Computed values

WNiCu (Cmmm) was studied in r²SCAN, where its theoretical density equals 13.37 g/cm³, its nearest-neighbor distance averaged over all atoms equals 2.536 Å, its cell parameter a equals 3.570 Å, its lattice parameter b equals 11.12 Å, its cell parameter along the c axis equals 3.831 Å and its avg. NN distance at the Cu site (13 neighbors) equals 2.701 Å.

Within BEEF-vdW, VCuAl (P4/nmm) ((100) plane strained biaxially by -1.5%) is found to have a mean density of states in a window of roughly ±0.2 eV centred on EF of 0.569 states/eV per atom, an E(ε) − E(0) of 3.939 meV atom⁻¹ and an avg. in-plane stress (+ = tension) of -2.799 GPa.